| compound | space group | theory | formation enthalpy [eV/atom] |
|---|---|---|---|
| InAl(BO3)2 | R-3 | DFT-r2SCAN | -2.63 |
| KTmAgO₂ | Pc | DFT-r2SCAN | -2.44 |
| CuMgO₂ | C2/m | r²SCAN+U | -1.90 |
| BaZnSbTe₄ | Pc | DFT-r2SCAN | -0.76 |
| BiGeSe4 | P21/c | r²SCAN+rVV10 | -0.30 |
| Sr2FeAuS4 | Pccm | DFT-r2SCAN | -1.31 |
| BiVO₄ | Ama2 | DFT-r2SCAN | -1.96 |
| Ga₃O₄ | P6₃mc | DFT-r2SCAN | -1.94 |
| MgWB₄ | P6/mmm | DFT-r2SCAN | -0.26 |
| TiCoNi₂Sb₄ | P3m1 | r²SCAN+rVV10 | -0.35 |
| Ba₂Nb₂O₅ | P4/nmm | DFT-r2SCAN | -2.87 |
| HfGeAs₂ | P2₁/m | r²SCAN+rVV10 | -0.61 |
| NaCdAs | Pnma | DFT-r2SCAN | -0.51 |
| CuFeSc₂O₅ | P6₃/mmc | r²SCAN+U | -2.74 |
| Sc2FeRh5B2 | P4/mbm | DFT-r2SCAN | -0.81 |
| Sr₃Y₂Sb₄ | R3 | DFT-r2SCAN | -1.25 |